{"compound": "monoclinic (P21/c) HfO2 where Al and Sc occupy 6.25% and 6.25% of the cation sites and compensating vacancies occupy 3.12% of the O sites", "system": "stress-free, Hf28Al2Sc2O62 SQS supercell, one configuration", "method": "DFT (PBEsol)", "remark": "not checked against measurements", "shortest lattice parameter of the pseudocubic cell [Å]": 5.104, "median of the three pseudocubic lattice parameters [Å]": 5.138, "largest pseudocubic lattice parameter [Å]": 5.246}
{"compound": "CH3CH(CH3)O adlayer on the Al-terminated Al3Ti (110) facet", "system": "cell cross-section 1.4 nm^2", "method": "RPBE//rev-vdW-DF2", "remark": "not checked against measurements; the surface itself rearranges; may be far too high, as forms that rebuild the surface were set aside", "mean formation energy per adsorbate at 6.4 per nm², referenced to CH4(g), H2O(g) and H2(g) [eV]": 3.12}
{"compound": "reduced-density amorphous InGaZnO4 (ρ = 5.24 g cm⁻³)", "system": "In atom (neighbours O at 2.06, 2.07, 2.09 and 2.36 Å; H at 1.78 Å; nearest metal Zn at 2.97 Å; 1.78 Å from the defect) at an O vacancy holding two H (charge 0; as two H on metals; the missing O was bonded to 2 In and 2 Zn; nearest metals In at 1.9 Å, In at 2.2 Å, Zn at 2.3 Å, Zn at 2.3 Å and Ga at 3.4 Å)", "method": "LAK ΔSCF on r2SCAN geometries", "remark": "not checked against measurements; a learned potential made the glass", "In 3d binding energy relative to the average for indium in the defect-free film [eV]": -0.03}
{"compound": "Ge (Fd-3m) with Ga on 1.56% of the Ge sites (6.8×10²⁰ cm⁻³)", "system": "periodic array of neutral dopants, at the undoped r2SCAN lattice, no spin-orbit coupling, conduction band edge taken at L", "method": "r2SCAN meta-GGA", "remark": "not checked against measurements", "ΔE_VBM (doped minus undoped, host cores aligned) [eV]": 0.083, "spectral weight retained by the valence band edge [%]": 98, "Ga-projected weight of the valence-band edge [%]": 2.3, "CBM energy of the doped crystal relative to the pristine CBM, after alignment at the host cores [eV]": 0.059, "CBM spectral weight [%]": 98, "Ga character of the CBM [%]": 1.0}